Calculated properties

Zr₂CS MAX phase, neutral missing zirconium atom, 32-atom cell, from the pure elements; GGA-PBEsol; E_form: 5.2 eV
monoclinic AgAlSb₄O₁₂ in P2/m, neutral missing antimony atom (site 1 of 2), 36-atom cell, from the pure elements; PET-MAD-S 1.6 (machine-learned potential); E_form: 9.1 eV
cubic ReO₃ in Pm-3m, neutral missing oxygen atom, 32-atom cell, Re-rich; GGA-PBE; E_form: 2.1 eV
monoclinic Mo₄S₃Se₃Te₂ in Pm, neutral missing selenium atom (site 1 of 3), 24-atom cell, from the pure elements; DFT-LDA (remark: doubtful: it includes the strain energy of another functional's geometry); E_form: 3.1 eV
hexagonal TaMo₃S₆Te₂ in P-6m2, neutral missing tellurium atom, 36-atom cell, from the pure elements; DFT-LDA (remark: doubtful: it includes the strain energy of another functional's geometry); E_form: 1.6 eV
GeSi7 in R3, neutral Si vacancy (site 1 of 3), 32-atom cell, Ge-rich; GGA-PBEsol; E_form: 1.6 eV
CrMo3C2N2 in P-6m2, neutral N-on-C antisite, 32-atom cell, from the pure elements; GGA-PBE (remark: doubtful: it includes the strain energy of another functional's geometry); E_form: -0.9 eV
lautite (CuAsS) in Pnma, neutral As interstitial, 24-atom cell, from the pure elements; r2SCAN+D3(BJ) (remark: doubtful: it includes the strain energy of another functional's geometry); E_form: 2.2 eV